DFT results

[HSE06 on r2SCAN geometries (VASP)] CdSe (space group #186), Ga solute atom at an Cd lattice site near the I2 SF on (0001), charge +1, relative to its site in the bulk on the polar fault's lower-energy side (remark: not checked against measurements; uncertain by about 0.01 eV from the potential step across the fault): site energy (0.4 Å from the fault's middle towards the cation face, in cubic stacking) = 0.022 eV, site energy (3.1 Å from the fault's middle towards the anion face, in cubic stacking) = -0.005 eV
[r2SCAN+rVV10 on rescaled PBEsol geometries] Rh (space group #225), Cu solute atom at the (111) surface, unreconstructed, with the B step (close-packed, with a triangular microfacet), on the vicinal (332) surface with terraces 12.3 Å wide, one Cu per 8.0 Å of step, relative to Cu in place of a top-layer Rh atom in the terrace's middle (remark: not checked against measurements; run without spin, though the metal is nearly magnetic): site energy (in place of a step-edge Rh atom) = -0.23 eV, site energy (in place of a top-layer Rh atom at the step's foot) = 0.29 eV, site energy (attached to the step as an adatom, with the extra Rh atom at the bulk's energy) = 0.00 eV, site energy (as an adatom on the terrace, with the extra Rh atom at the bulk's energy) = 0.70 eV
[RPBE on rescaled r2SCAN geometries (VASP)] ScAl₃ (space group #221), Ta substituting for Sc at the (111) antiphase boundary, with a shift of 1/2[1-10], relative to its site in the bulk (remark: not checked against measurements; the reference site may not be converged): site energy (1.2 Å from the fault's middle, beside 11 Al and 1 Sc) = -0.443 eV, site energy (3.5 Å from the fault's middle, beside 12 Al) = -0.083 eV
[PBEsol on rescaled r2SCAN geometries (VASP)] BP (space group #216), Sc replacing B at the coherent twin interface with (111) twin plane, a rotation twin, charge 0, relative to its site in the bulk (remark: not checked against measurements; a lower structure may be missing): site energy (1.0 Å from the fault's middle towards the anion face, in hexagonal stacking) = 0.108 eV, site energy (1.6 Å from the fault's middle towards the cation face, in cubic stacking) = -0.109 eV